First-principles data

1. MgLuCu2 [P4/mmm]: WC computed band gap 0.00 eV
2. PdPbS [#29], same cell size and shape as PdSnS: HSE03 computed band gap 0.00 eV
3. BaPbHfNbO6 [P4/nmm]: vdW-DF-cx computed band gap 0.00 eV
4. C34H22S4 [#12], pressure: 0.5 GPa: DD-PBE0 (remark: doubtful: the k-mesh, or the interpolation on it, may be too coarse) computed band gap 1.58 eV
5. SrCrF4 [I4/mcm], spins alternating (101) planes: M05-2X computed band gap 8.24 eV
6. Si4CGe3 [#156]: DFT (PBEsol) computed band gap 0.00 eV
7. Ag6Pd2Sn3Sb [#25]: r2SCAN meta-GGA computed band gap 0.00 eV
8. WN2 [R-3m]: DFT (PBEsol) computed band gap 0.00 eV
9. wurtzite indium antimonide, -1.2% [0001] uniaxial strain: HSE06 hybrid DFT computed band gap 0.42 eV; vs expt.: unstrained InSb (sphalerite, F-43m): band gap = 0.17 eV (300 K, direct)
10. AgCuCoSn [#47], [010]–[100] shear strain: +3%: SG4 computed band gap 0.00 eV
11. PbHg2ZnTe4 [#115]: DFT-LDA (remark: doubtful: the gap is so narrow that the bands may be crossed or inverted) computed band gap 0.13 eV
12. Pb2SnSiSb4 [I-4], at 4.5 GPa: HSE12 computed band gap 0.00 eV
13. Mg2Hf4CN [P-3m1]: DFT-LDA computed band gap 0.00 eV
14. Au2CdPbS4 [#31]: TPSSh computed band gap 0.66 eV
15. SrCa2In4O9 [#155]: HSE06 hybrid DFT computed band gap 3.06 eV
16. Mg2LaTaO6 [R-3]: r2SCAN meta-GGA computed band gap 4.81 eV